First-principles data

| Crystal | Functional | Interfacial energy γ [J/m^2] |
|---|---|---|
| Zr5Si3/Si(111) metal-semiconductor junction | r2SCAN | 0.986 |
| Li on Ga2AsSb(001) | r2SCAN | -2.37 |
| Mo/Ge(111) metal-semiconductor junction | r2SCAN | 1.20 |
| Rh/CdZnTe2(110) metal-semiconductor junction | r2SCAN | 0.830 |
| TiGe2/Ga2AsSb(001) metal-semiconductor junction | r2SCAN | 0.980 |
| Rh/BeTe(110) metal-semiconductor junction | r2SCAN | 0.573 |
| VGe2/SiGe(110) metal-semiconductor junction | r2SCAN | 0.946 |
| Sr/GaSb(110) metal-semiconductor junction | r2SCAN | -2.63 |
| Cr/GaAs(110) metal-semiconductor junction | r2SCAN | 1.73 |
| Ca/InAlAs2(001) metal-semiconductor junction | r2SCAN | -2.67 |
| TiN/BAs(001) metal-semiconductor junction | r2SCAN | 1.51 |
| Mg on GaP(001) | r2SCAN | -0.00353 |